Computed values

orthorhombic BiSb$_{5}$Te$_{8}$ [Immm, orthorhombic] | MACE-MPA-0 (machine-learned potential) | G$_{VRH}$ 16.82 GPa | aggregate Young's modulus Y (VRH) 42.69 GPa | maximum zone-centre vibrational frequency of the computational cell 141.9 cm^-1 | E$_{mix}$ (ref. Bi$_{3}$Te$_{4}$ and Sb$_{3}$Te$_{4}$, both Cmmm) -3.970 meV/atom | ν$_{H}$ 0.270 | longitudinal wave velocity of the polycrystalline aggregate 2.903 km/s
Ba2UMnS6 [Fm-3m] | DFT-PBEsol | G$_{VRH}$ 29.58 GPa | aggregate Young's modulus Y (VRH) 77.23 GPa | single-crystal elastic constant C11 115.6 GPa | single-crystal elastic constant C12 41.38 GPa | single-crystal elastic constant C44 25.41 GPa | maximum zone-centre vibrational frequency of the computational cell 382.8 cm^-1
monoclinic B$_{2}$Sc$_{2}$Ta [C2/c, monoclinic] | PET-OMat-S (machine-learned potential) | G$_{VRH}$ 60.01 GPa | aggregate Young's modulus Y (VRH) 149.7 GPa | maximum zone-centre vibrational frequency of the computational cell 599.4 cm^-1 | ν$_{H}$ 0.248 | longitudinal wave velocity of the polycrystalline aggregate 5.491 km/s | transverse wave speed c$_{T}$ in a polycrystalline solid 3.180 km/s
francium ruthenium fluoride FrRuF6 [R-3m, No. 166] | DFT-PBEsol | G$_{VRH}$ 5.09 GPa | aggregate Young's modulus Y (VRH) 13.44 GPa | single-crystal elastic constant C11 22.80 GPa | single-crystal elastic constant C12 9.46 GPa | single-crystal elastic constant C13 5.34 GPa | single-crystal elastic constant C33 25.83 GPa
Hf3Zr4Sc5Co2Bi4 [Amm2] | MACE-MPA-0 (machine-learned potential) | G$_{VRH}$ 44.41 GPa | aggregate Young's modulus Y (VRH) 114.6 GPa | maximum zone-centre vibrational frequency of the computational cell 229.3 cm^-1 | E$_{mix}$ (ref. Hf$_{4}$Zr$_{2}$CoBi$_{2}$ and Zr$_{2}$Sc$_{4}$CoBi$_{2}$, both Amm2) 45.56 meV/atom | ν$_{H}$ 0.290 | longitudinal wave velocity of the polycrystalline aggregate 4.150 km/s
RuRh2Co2Al5 [Cm] | PET-OMat-S (machine-learned potential) | G$_{VRH}$ 110.5 GPa | aggregate Young's modulus Y (VRH) 276.8 GPa | ν$_{H}$ 0.252 | longitudinal wave velocity of the polycrystalline aggregate 6.771 km/s | transverse wave speed c$_{T}$ in a polycrystalline solid 3.897 km/s | Θ$_{D}$ (elastic) 551.2 K
hexagonal AlAuTi [P$\bar{6}$m2, hexagonal] | EAM (force field) (remark: doubtful: it relaxed to a cell whose proportions differ from the given one's by over 8%) | G$_{VRH}$ 22.94 GPa | aggregate Young's modulus Y (VRH) 63.97 GPa | single-crystal elastic constant C11 144.1 GPa | single-crystal elastic constant C12 87.43 GPa | single-crystal elastic constant C13 65.27 GPa | single-crystal elastic constant C33 183.1 GPa
cubic As$_{2}$Ba$_{4}$Se [Fd$\bar{3}$m, cubic] | PET-OMat-S+D3(BJ) (machine-learned potential) | G$_{VRH}$ 3.28 GPa | aggregate Young's modulus Y (VRH) 9.45 GPa | single-crystal elastic constant C11 26.81 GPa | single-crystal elastic constant C12 25.23 GPa | single-crystal elastic constant C44 7.58 GPa | maximum zone-centre vibrational frequency of the computational cell 154.5 cm^-1
orthorhombic Co$_{4}$RhRu$_{3}$ [Pmm2, orthorhombic] | MACE-MPA-0 (machine-learned potential) | G$_{VRH}$ 119.0 GPa | aggregate Young's modulus Y (VRH) 305.6 GPa | maximum zone-centre vibrational frequency of the computational cell 227.6 cm^-1 | E$_{mix}$ (ref. Ru$_{3}$Rh$_{5}$ and Ru$_{3}$Co$_{5}$, both Pmm2) 3.676 meV/atom | ν$_{H}$ 0.285 | longitudinal wave velocity of the polycrystalline aggregate 6.093 km/s
monoclinic La$_{8}$Pt$_{2}$SSe$_{2}$Te$_{3}$ [C2/m, monoclinic] | PET-MAD-S 1.6 (machine-learned potential) | G$_{VRH}$ 27.16 GPa | aggregate Young's modulus Y (VRH) 70.76 GPa | maximum zone-centre vibrational frequency of the computational cell 179.0 cm^-1 | E$_{mix}$ (ref. La$_{4}$PtSeS$_{2}$ and La$_{4}$PtSeTe$_{2}$, both Imma) 41.77 meV/atom | ν$_{H}$ 0.302 | longitudinal wave velocity of the polycrystalline aggregate 3.673 km/s
Mg2AsP7 [P1] | PET-OMat-S (machine-learned potential) | G$_{VRH}$ 30.92 GPa | aggregate Young's modulus Y (VRH) 77.71 GPa | maximum zone-centre vibrational frequency of the computational cell 460.9 cm^-1 | E$_{mix}$ (ref. MgP$_{4}$ and MgAs$_{4}$, both P21/c) 11.71 meV/atom | ν$_{H}$ 0.257 | longitudinal wave velocity of the polycrystalline aggregate 5.832 km/s
TaSb [P213] | PET-OMat-S (machine-learned potential) | G$_{VRH}$ 50.74 GPa | aggregate Young's modulus Y (VRH) 135.6 GPa | single-crystal elastic constant C11 196.0 GPa | single-crystal elastic constant C12 109.4 GPa | single-crystal elastic constant C44 56.42 GPa | ν$_{H}$ 0.337
Ge5Si [P31m] | PET-OMAD-S (machine-learned potential) | G$_{VRH}$ 43.58 GPa | aggregate Young's modulus Y (VRH) 108.2 GPa | single-crystal elastic constant C11 132.1 GPa | single-crystal elastic constant C12 43.82 GPa | single-crystal elastic constant C13 32.30 GPa | single-crystal elastic constant C33 147.8 GPa
NbW2B6 [R-3m] | PET-OMAD-S (machine-learned potential) | G$_{VRH}$ 160.9 GPa | aggregate Young's modulus Y (VRH) 406.1 GPa | maximum zone-centre vibrational frequency of the computational cell 880.9 cm^-1 | E$_{mix}$ (ref. NbB$_{2}$ and WB$_{2}$, both P6/mmm) -8.151 meV/atom | ν$_{H}$ 0.262 | longitudinal wave velocity of the polycrystalline aggregate 6.736 km/s
monoclinic AsKLiRb [P2$_{1}$/m, monoclinic] | DFT-PBEsol | G$_{VRH}$ 8.57 GPa | aggregate Young's modulus Y (VRH) 21.92 GPa | ν$_{H}$ 0.280 | longitudinal wave velocity of the polycrystalline aggregate 3.196 km/s | transverse wave speed c$_{T}$ in a polycrystalline solid 1.767 km/s | Θ$_{D}$ (elastic) 186.1 K
Hf3Ta4TiSi4 [Amm2] | MACE-MPA-0 (machine-learned potential) | G$_{VRH}$ 92.27 GPa | aggregate Young's modulus Y (VRH) 236.4 GPa | maximum zone-centre vibrational frequency of the computational cell 318.9 cm^-1 | E$_{mix}$ (ref. TaTiSi and HfTaSi, both P4/mbm) 7.718 meV/atom | ν$_{H}$ 0.281 | longitudinal wave velocity of the polycrystalline aggregate 5.116 km/s
rhombohedral Hf$_{3}$S$_{8}$Ti [R$\bar{3}$m, rhombohedral] | MACE-MPA-0 (machine-learned potential) | G$_{VRH}$ 29.62 GPa | aggregate Young's modulus Y (VRH) 74.23 GPa | maximum zone-centre vibrational frequency of the computational cell 333.4 cm^-1 | E$_{mix}$ (ref. TiS$_{2}$ and HfS$_{2}$, both Fd$\bar{3}$m) 4.186 meV/atom | ν$_{H}$ 0.253 | longitudinal wave velocity of the polycrystalline aggregate 4.170 km/s
monoclinic AgAs$_{4}$Ba$_{4}$Cu$_{2}$Li [Cm, monoclinic] | PET-MAD-S 1.6 (machine-learned potential) | G$_{VRH}$ 18.49 GPa | aggregate Young's modulus Y (VRH) 47.53 GPa | maximum zone-centre vibrational frequency of the computational cell 546.3 cm^-1 | E$_{mix}$ (ref. Ba$_{2}$LiCuAs$_{2}$ and Ba$_{2}$CuAgAs$_{2}$, both Amm2) -9.767 meV/atom | ν$_{H}$ 0.285 | longitudinal wave velocity of the polycrystalline aggregate 3.522 km/s
orthorhombic MoPd$_{5}$ [Cmmm, orthorhombic] | MEAM (force field) | G$_{VRH}$ 57.63 GPa | aggregate Young's modulus Y (VRH) 158.6 GPa | ν$_{H}$ 0.376 | longitudinal wave velocity of the polycrystalline aggregate 4.963 km/s | transverse wave speed c$_{T}$ in a polycrystalline solid 2.214 km/s | Θ$_{D}$ (elastic) 303.0 K
monoclinic CsPdRbSe$_{2}$ [C2/m, monoclinic] | SevenNet-l3i5+D3(BJ) (machine-learned potential) | G$_{VRH}$ 11.16 GPa | aggregate Young's modulus Y (VRH) 29.63 GPa | maximum zone-centre vibrational frequency of the computational cell 198.9 cm^-1 | E$_{mix}$ (ref. Rb$_{2}$PdSe$_{2}$ and Cs$_{2}$PdSe$_{2}$, both Immm) 5.992 meV/atom | ν$_{H}$ 0.328 | longitudinal wave velocity of the polycrystalline aggregate 2.885 km/s
tetragonal Al$_{4}$As$_{2}$NP [I$\bar{4}$2m, tetragonal] | GFN1-xTB (tight binding) | G$_{VRH}$ 32.90 GPa | aggregate Young's modulus Y (VRH) 85.85 GPa | single-crystal elastic constant C11 106.4 GPa | single-crystal elastic constant C12 60.65 GPa | single-crystal elastic constant C13 57.05 GPa | single-crystal elastic constant C33 97.90 GPa
Sc4MoAl3 [I4/mmm] | HSE03 | G$_{VRH}$ 58.93 GPa | aggregate Young's modulus Y (VRH) 145.8 GPa | single-crystal elastic constant C11 193.1 GPa | single-crystal elastic constant C12 13.30 GPa | single-crystal elastic constant C13 69.92 GPa | single-crystal elastic constant C33 140.6 GPa
tetragonal Ag$_{8}$Ti [I4/mmm, tetragonal] | EAM (force field) | G$_{VRH}$ 30.09 GPa | aggregate Young's modulus Y (VRH) 81.60 GPa | single-crystal elastic constant C11 147.6 GPa | single-crystal elastic constant C12 51.93 GPa | single-crystal elastic constant C13 84.34 GPa | single-crystal elastic constant C33 114.4 GPa
rhombohedral AsBaLaSe [R3m, rhombohedral] | DFT-PBEsol | G$_{VRH}$ 30.34 GPa | aggregate Young's modulus Y (VRH) 76.26 GPa | single-crystal elastic constant C11 91.23 GPa | single-crystal elastic constant C12 28.17 GPa | single-crystal elastic constant C13 37.33 GPa | single-crystal elastic constant C33 82.24 GPa